| formula | system | theory | remark | ionization potential [eV] |
|---|---|---|---|---|
| Br3Ti | 2D sheet, +0.75% biaxial strain in its plane | MS2 | - | 5.57 |
| Sc2SeTe2 | 2D sheet | DFT (PBEsol) | doubtful | 5.34 |
| S2Ti | 2D sheet | DFT (r2SCAN) | - | 6.12 |
| BiScSeTe2 | 2D sheet, +1.2% uniaxial strain along a shortest lattice vector | DFT (PBEsol) | - | 5.41 |
| PtS4Sn | 2D sheet | DFT (PBEsol) | - | 6.04 |
| BN | 2D sheet, +1.5% biaxial strain in its plane | DFT (r2SCAN) | - | 6.10 |
| OSn | 2D sheet, +1.6% uniaxial strain in its plane, at right angles to a shortest lattice vector | DFT (PBEsol) | - | 5.50 |
| Ge2S5SbSc | 2D sheet | RPBE | doubtful | 6.31 |
| CdCl4Mn | 2D sheet, +3.6% biaxial strain in its plane | PW91 | - | 6.88 |
| ordered MoSe0.5Te1.5 | 2D sheet | DFT (PBE) | doubtful | 5.10 |
| ordered In0.5Ga0.5Se | 2D sheet | DFT (PBEsol) | doubtful | 6.07 |
| As2Se3 | 2D sheet | DFT (LDA) | - | 5.40 |